[hybrid DFT (HSE06)] Ta4Al5 [I4/mmm], (110) surface, 12.5 Å film: DOS within ~0.2 eV of EF = 0.317 states/eV per atom
[BEEF-vdW] monoclinic In2GaAl3N6 [Pm], neutral nitrogen interstitial, 24-atom simulation cell, with respect to the elemental phases (remark: doubtful: it includes the strain energy of another functional's geometry): ΔEf = 3.9 eV
[r2SCAN+D3(BJ)] monoclinic Bi2Sb2STe5 [P2/m], two-dimensional structure, 2-layer-thick film: conduction band minimum below the vacuum level = 4.4 eV
[DFT (LDA)] NiSe [R-3m], sheet, 1 layer: DOS within ~0.2 eV of EF = 0.734 states/eV per atom
[r2SCAN+SOC] monoclinic Sr2AgAl(010) surface [P21/m], d_slab = 7.0 Å: work function Φ = 2.8 eV
[DFT (r2SCAN)] cubic Y4RhAl [F-43m], thallium dopant on an aluminum site, 1 in every 4 substituted: DOS within ~0.4 eV of EF = 0.768 states/eV per atom
[DFT (r2SCAN)] cubic Pt7Ni [Fm-3m] (remark: doubtful: the cells may be in different spin or electronic states, so their differences needn't come from the stated change): DOS within ~0.4 eV of EF = 1.266 states/eV per atom, electron spin polarization in an energy window around EF = -29.38 %, largest local spin magnetic moment μ_spin = 1.129 μ_B
[DFT (PBEsol)] Ca2ScPt4Al3 [P-4m2], neutral Al vacancy (8-fold site), 30-atom cell, from the pure elements: ΔEf = 2.2 eV
[r2SCAN+SOC] Ti4Ge2AlPb [P2/m]: DOS within ~0.4 eV of EF = 0.538 states/eV per atom
[r2SCAN+rVV10] FeNbF6 [Fm-3m]: DOS within ~0.4 eV of EF = 0.558 states/eV per atom, electron spin polarization in an energy window around EF = -100 %, largest local spin magnetic moment μ_spin = 3.696 μ_B
[DFT (PBEsol)] orthorhombic CaLaCuTe3 [Cmcm], neutral copper interstitial, 36-atom simulation cell, with respect to the elemental phases: ΔEf = 1.0 eV
[optPBE-vdW] tetragonal Pd3NiS4 [P42/m], neutral vacant nickel site, supercell size: 32 atoms (remark: doubtful): net spin magnetisation per cell = 0.348 μ_B, largest local spin magnetic moment μ_spin = 0.031 μ_B
[DFT (PBEsol)] tetragonal MgSO4 [I41/amd]: E_f = -2.0 eV atom⁻¹; vs expt.: MgSO4 (orthorhombic): formation enthalpy = -1284.9 kJ/mol (298 K)
[DFT (PBEsol)] triclinic RbCdSbBr5Cl [P1]: computed VBM–CBM gap = 3.0 eV
[DFT (PBEsol)] CaAu2AgAl2 [P-3m1]: E_f = -0.5 eV atom⁻¹
[hybrid DFT (HSE06)] L12 MgPt3: B0 = 204 GPa